Calculated properties

formula	system	theory	remark	energy difference from the wurtzite phase, E − E_wurtzite [meV per formula unit]
layered hexagonal ZnO alloyed with Co (4.17% of the cation sublattice), flat layers imposed	stress-free, one quasi-random Zn46Co2O48 cell	LDA	not checked against measurements; a structure has almost no gap, so the k-mesh may be too coarse	123.2